vacant O site in a stack of non-crystalline HfO2 between TiN(111) contacts with 5.2×10¹⁴ more O atoms per cm² (1.6 Å from the outermost atomic plane of the electrode at interface 2, coordinated by 3 Hf and 3 Ti, 8.6×10¹³ cm⁻²) was studied in DFT-PBEsol (remark: one site in one model), where its ΔN_Bader of the electrode due to the defect (positive for electrons gained) equals 0.57.

Within DFT (r2SCAN), substitutional F at the O site in orthorhombic Hf0.5Zr0.5O2 between TiN(111) electrodes with an excess of 5.6 O per nm² (2.0 Å from the outermost atomic plane of the electrode at interface 1, coordinated by 2 Hf and 3 Ti, 6.3×10¹³ cm⁻²) (remark: one site in one model; the defect moves or rebonds away from this site) is found to have a ΔN_Bader of the electrode due to the defect (positive for electrons gained) of 0.37, a shortest bond length of the F atom, to Hf of 2.13 angstrom and a Bader effective charge of the F atom (negative = electrons gained) of -0.85 e.

Within DFT (r2SCAN), O interstitial in an amorphous ZrO2 stack between TiN(001) electrodes with 5.2 nm⁻² excess O (interface 2, 1.7 Å from the electrode's surface plane, 8.6×10¹³ /cm²) (remark: one site in one model) is found to have a ΔN_Bader of the electrode due to the defect (positive for electrons gained) of -0.98, a shortest bond length of the O atom, to Ti of 1.86 angstrom and a Bader effective charge of the O atom (negative = electrons gained) of -1.17 e.

Within LAK, vacant O site in a stack of non-crystalline HfO2 between TaN(001) contacts with 4.8×10¹⁴ more O atoms per cm² (2.0 Å from the outermost atomic plane of the electrode at interface 2, coordinated by 2 Hf and 1 Ta, 8.0×10¹³ cm⁻²) (remark: one site in one model; the defect moves or rebonds away from this site) is found to have a ΔN_Bader of the electrode due to the defect (positive for electrons gained) of 1.21.

Within DFT-PBEsol, carbon on oxygen's site in a stack of monoclinic HfO2(010) sandwiched between Pt(111) electrodes (1.3 Å from the outermost atomic plane of the electrode at interface 1, coordinated by 2 Hf and 1 Pt, 9.4×10¹³ cm⁻²) (remark: one site in one model; the defect moves or rebonds away from this site) is found to have a ΔN_Bader of the electrode due to the defect (positive for electrons gained) of 0.22 and a Bader effective charge of the C atom (negative = electrons gained) of -0.67 e.

H on O's site in a stack of amorphous Al2O3 between Ru(0001) electrodes (1.1 Å from the outermost atomic plane of the electrode at interface 1, coordinated by 2 Al and 1 Ru, 10.5×10¹³ cm⁻²) was studied in DFT-PBEsol (remark: one site in one model; the defect moves or rebonds away from this site), where its ΔN_Bader of the electrode due to the defect (positive for electrons gained) equals 0.86 and its Bader effective charge of the H atom (negative = electrons gained) equals -0.27 e.

Within hybrid DFT (HSE06), an O vacancy in a stack of amorphous HfO2 between W(110) electrodes (4.1 Å from the electrode's outer plane at interface 1, in the amorphous HfO2, at a site bonded to 4 Hf, 8.8×10¹³ per cm²) (remark: one site in one model) is found to have a ΔN_Bader of the electrode due to the defect (positive for electrons gained) of 0.79 and a smallest Hf-Hf separation across the vacancy of 3.59 angstrom.

Within hybrid DFT (HSE06), an O vacancy in a stack of monoclinic HfO2(010) sandwiched between Mo(110) electrodes, with an excess of 5.6 O per nm² (1.9 Å from the outermost atomic plane of the electrode at interface 1, coordinated by 2 Hf and 1 Mo, 9.4×10¹³ cm⁻²) (remark: one site in one model) is found to have a ΔN_Bader of the electrode due to the defect (positive for electrons gained) of 0.83.